DFT results

A surface Cu atom (bonded to H and 9 Cu, and to Si of the adsorbate; level with the adsorbate-free surface's top heavy atom; one of 2 alike) beside intact adsorbed SiH2(NMe2)2 on bare Cu(111) surface (adsorption density 1.14 nm⁻²) was studied in RPBE ΔSCF on r2SCAN+rVV10 geometries (remark: its lab check passed, but had no case like this), where its Cu 2p3/2 core-level binding energy (CLBE, Fermi-level reference, aligned to one measured peak) equals 933.35 eV and its Cu 2p3/2 CLS relative to the substrate component equals 0.54 eV.
Within PBEsol ΔSCF on r2SCAN+rVV10 geometries, a Cu atom (in CuH3N2; bonded to N, and to O of the surface) of the adsorbed product of the step O-Cu(hfac)* + N2H4 → O-Cu(NHNH2)* + Hhfac (earlier: Cu(hfac)2 binds at O-H and loses hfac as Hhfac) on α-cristobalite SiO2(101) with 4.9 single silanols per nm² (coverage 0.61 per nm²) (remark: its lab check passed, but had no case like this; its calibration, in a metal, may not carry over; the product may have lower forms; less sure for a transition metal in a compound) is found to have a Cu 2p3/2 core-level binding energy (CLBE, from the surface's pre-adsorption vacuum level, aligned to one measured peak) of 939.16 eV.